Computed values

Formula & Symmetry & System & Method & Calculated bandgap [eV] & experiment \\
\hline
vanadium(V) oxide (V2O5) & C2/m & with the lattice vectors of Nb2O5 & HSE06 & 2.09 & unstrained V2O5 (Pmmn): band gap = 2.1 eV \\
NaGeP & R3m & - & PBE0 & 1.78 & - \\
YCo2B2 & Fddd & - & HSE06 & 0.00 & - \\
LiAgHgSiSe3Te & P1 & - & PBEsol & 0.48 & - \\
Cd2SiGePAs3 & P1 & - & HSE06 & 1.27 & - \\
B2 MgLa & - & - & HSE03 & 0.00 & band gap = 0 eV (a metal, no gap) \\
TaRuAs & F-43m & +3% biaxial strain in the (111) plane & evGW0@r²SCAN & 0.65 & - \\
La2Rh & R-3m & -2.4% isotropic strain within the (0001) plane & HSE06 & 0.00 & - \\
HgAsP & P3m1 & - & HSE12s+SOC & 0.54 & - \\
La2Pt2IBr & C2/m & - & LDA & 1.18 & - \\
Hf4InC2As & P-6m2 & - & HSE06 & 0.00 & - \\
Al4TiO8 & C2/m & - & RS-DDH & 5.27 & - \\
Al2B3N5 & R3m & -2.25% biaxial strain in the (0001) plane & HSE06 & 3.67 & - \\
Zr3NbC2N2 & P-6m2 & - & PBEsol+DMFT & 0.00 & - \\
SrSnHgO2Br2 & Cm & with the lattice vectors of SrSnHgO2Cl2 & HSE12s & 3.11 & - \\
Cd3ZnSe4 & P3m1 & with the lattice vectors of Cd3ZnS4 & HISS & 2.39 & - \\